Simulation summary

[DFT (PBEsol)] cubic Co [Fm-3m], Rh(Co) defect: m_loc (solute) = 0.6 μB, defect-induced magnetic moment change ΔM = -0.8 μB
[r2SCAN+rVV10] Hf substituting for Se in free-standing monolayer 2H-WSe2 (remark: such values missed their lab check): (0/+) donor level above the valence band = 0.02 eV, (0/+) donor level below the conduction band = 1.68 eV, position of the +1/0 defect transition level relative to E_vac = -5.32 eV
[PBE0-D3(BJ)//ωB97X-D3(BJ)] dissociative (e,2e) reaction of gas-phase AlCl2(NiPr2) leading to neutral AlCl2 and structurally rearranged NiPr2⁺ (remark: not checked against measurements): thermodynamic energy threshold E_thr at 0 K = 8.89 eV
[B2GP-PLYP-D3(BJ)//ωB97X-D3(BJ)] gas-phase dissociative ionization e⁻ + GeH3(tBu) → GeH3 + tBu⁺ + 2 e⁻ (remark: not checked against measurements): thermodynamic energy threshold E_thr at 0 K = 9.69 eV
[PBEsol on r2SCAN geometries] cubic Mo [Im-3m], shear displacement of 1/2[1-11] across the (110) slip plane (remark: not checked against measurements): unstable SFE with out-of-plane relaxation only = 1489 mJ/m²
[HSE06 + Boltzmann transport with a constant mean free path] hexagonal LaIr5 [P6/mmm], r2SCAN-optimized geometry (remark: the same calculation in r2SCAN missed its lab check): apparent charge-carrier density from the modulus of the mean Hall constant at 295 K = 6.46 ×10²² cm⁻³, μ_H/λ at 295 K (mean free path λ in nm) = 1.25 cm2/V·s
[transition-state theory on r2SCAN+rVV10 (no better than guessing on published processes)] bare Ru(0001) versus amorphous SiO2 with 4.1 OH per nm², initial uptake of tricarbonyl(trimethylenemethane)ruthenium after the inhibitor butanal (100 Pa; a full layer wherever it stays), precursor at 10 Pa (remark: this method missed its lab check on sticking probabilities; first steps on ideal surfaces, not a film's selectivity; one patch of a glass that a learned potential made; the reference surface relaxed to a lower form; the slab has a lower form; this approach missed its lab check on selectivity; uptake on Ru(0001) may be too high): orders of magnitude by which uptake on Ru(0001) is faster than on SiO2 at 150 °C = -3.3
[RPBE//rev-vdW-DF2] SiHCl3 adsorbed on the (131) surface of C54-phase TiSi2 with mixed Si/Ti termination (lattice parameters a < b < c) (remark: the same calculation in rev-vdW-DF2 missed its lab check): ΔE_ads (negative for stable adsorption) = -0.01 eV, formation energy E_f with respect to gaseous HCl, SiH4 and H2 = -2.15 eV
[PBE0-D3(BJ)//ωB97X-D3(BJ)] gaseous Nb(NMe2)⁺, quartet, cation of: (dimethylamido)niobium (remark: the doublet is spin-contaminated, so the true gap may differ much): doublet–quartet electronic energy gap (E_D − E_Q) = 0.60 eV
[B2GP-PLYP-D3(BJ)//ωB97X-D3(BJ)] gaseous Mo(NtBu)2Me, name: bis(tert-butylimido)(methyl)molybdenum (remark: not checked against measurements): ionization energy without geometry relaxation = 6.49 eV, adiabatic ionization energy (AIE) = 6.09 eV, vertical electron affinity EA_v = 0.72 eV
[r2SCAN+rVV10//rev-vdW-DF2] reaction Rh(acac)3* → Rh(acac)2* + acac* on Si-terminated MnP-type RhSi(011) (axes b < a < c) precovered with 2.5 N(CH3)2 per nm², 1.58 nm² cell, acac: acetylacetonate (remark: the same calculation in rev-vdW-DF2 missed its lab check on clean surfaces' barriers; a lower path may have been missed; any barrier to entering the layer is left out): apparent activation energy relative to the gas-phase reactant = -0.38 eV
[ωB97M-V//ωB97X-D3(BJ)] gas-phase dissociation MoMe3⁻ → MoMe2⁻ + CH3 (remark: not checked against measurements; a ground state's spin is unsure): energy of dissociation at 0 K = 2.34 eV
[RPA@PBEsol//r2SCAN+rVV10] H2S on dehydrated amorphous SiO2 with strained, exposed Si and 1.4 free OH/nm², molecularly adsorbed at 0.69 per nm² (remark: the same calculation in CCSD(T)-corrected RPA+rSE missed its lab check; one small patch, and a learned potential made the glass; the surface is metastable, as it has a lower form): binding energy to the surface (negative if bound) = -0.36 eV
[optB88-vdW//rev-vdW-DF2] Al(iPrAMD)(CH3)2 adsorbate on (110)-oriented CoAl with a mixed Al–Co outermost layer, iPr-amd: N,N'-diisopropylacetamidinate (remark: the same calculation in rev-vdW-DF2 missed its lab check): ΔE_ads (negative for stable adsorption) = -1.41 eV, energy of formation from Al(s), CH4(g), NH3(g) and H2(g) = 4.95 eV
[DD-PBE0 on HSE06 geometries] wurtzite GaN, V(Ga)–F(N) pair, charge +2, spin 3/2, about Cs symmetry, nucleus: Ga with 4 N at 1.93 to 1.94 Å, 1.93 Å from the atom with the most spin, mean of 2 alike, the lower in isotropic coupling's size of 2 such (remark: a state with opposed spins is lower; the ground state is unsure): e²qQ/h for ⁶⁹Ga = 11.6 MHz, Voronoi atomic spin population ρ = -0.004 electrons
[r2SCAN meta-GGA] amorphous InGaO_x (In/Ga = 1/1), O atom (bonded to 4 In and 1 Ga; 2.96 Å from the defect) at interstitial H (charge -1; as H on metal; nearest metals Ga at 1.6 Å, In at 1.8 Å, Ga at 3.3 Å, In at 3.3 Å and In at 3.5 Å) (remark: such values missed their lab check; a learned potential made the glass; usually not the lowest form at this charge; includes a lasting rearrangement of the glass; the sign means little, as η is near 1): ¹⁷O quadrupolar coupling constant C_Q = 1.90 MHz, EFG asymmetry parameter η = 0.96